{"formula": "FeGaO4", "sg": "P21/c", "xc": "r2SCAN meta-GGA", "remark": "not the ground state", "largest atomic spin magnetic moment [Bohr magnetons]": 2.357}